Calculated properties

the Σ83 (119)[1-10] symmetric tilt grain boundary in fcc Al was studied in DFT-r2SCAN (remark: not checked against measurements), where its separation work equals 1.63 J/m2. Within RPBE, the Σ3 (33-2)/(-1 -1 14)[1-10] asymmetric tilt grain boundary in bcc W (remark: not checked against measurements) is found to have a separation work of 5.67 J/m2. Within DFT-r2SCAN, the Σ5 (310)[001] symmetric tilt grain boundary in fcc Rh (remark: not checked against measurements) is found to have a separation work of 4.14 J/m2. the Σ9 (7 7 10)/(-1 -1 14)[1-10] asymmetric tilt grain boundary in bcc Mo was studied in RPBE (remark: not checked against measurements), where its separation work equals 3.81 J/m2.